Calculated properties

## rhombohedral In5NP2As2(11-20) slab (R3m, #160), 6.2 Å film
PET-OMat-S (machine-learned potential) results
surface energy: 0.47 J m⁻²

## cuprite-type Ag2O (Pn-3m), (111) surface, 10.7 Å film
r²SCAN results
surface energy: 0.65 J m⁻²

## rutile tin dioxide(001) slab (P4_2/mnm, #136), 9.7 Å film
optB86b-vdW results
remark: doubtful: it includes the strain energy of another functional's geometry
surface energy: 2.13 J m⁻²

## trigonal SrInAl2Sb(11-20) slab (P3m1, #156), 6.8 Å film
GGA-PBE results
remark: doubtful: it includes the strain energy of another functional's geometry
surface energy: 0.42 J m⁻²

## orthorhombic TaNb2WO8(010) slab (Cmm2, #35), 7.0 Å film
r²SCAN results
remark: doubtful: it includes the strain energy of another functional's geometry
surface energy: 1.22 J m⁻²

## trigonal PtSeTe(11-20) slab (P3m1, #156), 7.8 Å film
rev-vdW-DF2 results
remark: doubtful: it includes the strain energy of another functional's geometry
surface energy: 1.07 J m⁻²

## zincblende hafnium carbide(110) slab, 8.8 Å film
r²SCAN results
remark: doubtful: it includes the strain energy of another functional's geometry
surface energy: 2.17 J m⁻²
experiment: HfC (phase not stated): mean surface energy = 2.13 J/m² (1723 K, multiphase equilibrium)

## hcp Cd (P63/mmc), (10-10) surface, 5.1 Å film
CHGNet 0.3.0 (machine-learned potential) results
surface energy: 0.18 J m⁻²
experiment: Cd (phase not stated): mean surface energy = 0.67 J/m² (573 K)

## rhombohedral lithium aluminum disulfide(11-20) slab (R3m, #160), 5.7 Å film
GGA-PBE results
surface energy: 0.38 J m⁻²

## rhombohedral ordered In0.8Ga0.2P0.6Sb0.4(11-20) slab (R3m, #160), 6.4 Å film
TPSS results
remark: doubtful: it includes the strain energy of another functional's geometry
surface energy: 0.38 J m⁻²

## tetragonal Mg2PtAg(110) slab (P4/mmm, #123), 6.6 Å film
GGA-PBE results
remark: doubtful: it includes the strain energy of another functional's geometry
surface energy: 1.08 J m⁻²

## orthorhombic TiNiSi(100) slab (Pnma, #62), 6.1 Å film
LDA results
remark: doubtful: it includes the strain energy of another functional's geometry
surface energy: 3.04 J m⁻²

## low cristobalite (silica), (100) facet, 7.6 Å film
PW91 results
remark: doubtful: it includes the strain energy of another functional's geometry
surface energy: 0.64 J m⁻²
experiment: SiO2 (amorphous): mean surface energy = 0.259 J/m² (296 K, heat of solution)

## monoclinic ordered ZnS0.8Se0.2(010) slab (Cm, #8), 3.8 Å film
GGA-PBEsol results
surface energy: 0.40 J m⁻²

## HfTi4N5 (Immm), (001) surface, 7.6 Å film
GGA-PBEsol results
surface energy: 3.00 J m⁻²

## hexagonal MgCo2(10-10) slab (P6_3/mmc, #194), 12.3 Å film
r²SCAN results
remark: doubtful: it includes the strain energy of another functional's geometry
surface energy: 1.57 J m⁻²

## trigonal InGaNAs(11-20) slab (P3m1, #156), 5.6 Å film
GGA-PBE results
surface energy: 0.06 J m⁻²

## orthorhombic ordered Si0.5Ge0.5O2(110) slab (C222_1, #20), 10.0 Å film
GGA-PBE results
remark: doubtful: it includes the strain energy of another functional's geometry
surface energy: 1.16 J m⁻²

## hexagonal ThNiIn(10-10) slab (P-62m, #189), 18.8 Å film
GGA-PBEsol results
surface energy: 1.57 J m⁻²

## hexagonal LiTlGe(10-10) slab (P6_3mc, #186), 7.8 Å film
GGA-PBE results
remark: doubtful: it includes the strain energy of another functional's geometry
surface energy: 0.38 J m⁻²

## orthorhombic GaB2N3(100) slab (Imm2, #44), 4.1 Å film
rSCAN results
remark: doubtful: it includes the strain energy of another functional's geometry
surface energy: 2.04 J m⁻²

## orthorhombic CoFe(100) slab (Cmmm, #65), 7.1 Å film
SevenNet-0 (machine-learned potential) results
surface energy: 2.64 J m⁻²

## trigonal ordered Mg0.5Cd0.5S(11-20) slab (P3m1, #156), 4.1 Å film
PET-OMAD-S (machine-learned potential) results
surface energy: 0.43 J m⁻²

## orthorhombic tin monosulfide(010) slab (Pnma, #62), 8.1 Å film
SCAN results
remark: doubtful: it includes the strain energy of another functional's geometry
surface energy: 0.37 J m⁻²

## monoclinic Pb2Bi2Te5(010) slab (Cm, #8), 9.5 Å film
GGA-PBE results
remark: doubtful: it includes the strain energy of another functional's geometry
surface energy: 0.19 J m⁻²

## tetragonal ordered SrHf0.5Ti0.5O3(100) slab (I4/m, #87), 11.3 Å film
MACE-MPA-0 (machine-learned potential) results
surface energy: 1.02 J m⁻²

## VPtNi (Imm2), (110) surface, 6.5 Å film
GGA-PBE results
surface energy: 1.97 J m⁻²

## orthorhombic chromium monoboride(001) slab (Cmcm, #63), 7.3 Å film
WC results
remark: doubtful: it includes the strain energy of another functional's geometry
surface energy: 4.39 J m⁻²

## HfGe2 (Cmcm), (001) surface, 9.4 Å film
GGA-PBEsol results
surface energy: 1.37 J m⁻²

## wurtzite beryllium selenide(11-20) slab, 14.6 Å film
LDA results
remark: doubtful: it includes the strain energy of another functional's geometry
surface energy: 0.66 J m⁻²

## B3 beryllium telluride(110) slab, 9.9 Å film
GGA-PBE results
remark: doubtful: it includes the strain energy of another functional's geometry
surface energy: 0.41 J m⁻²

## rhombohedral B2NP(11-20) slab (R3m, #160), 10.2 Å film
MACE-MPA-0 (machine-learned potential) results
surface energy: 0.60 J m⁻²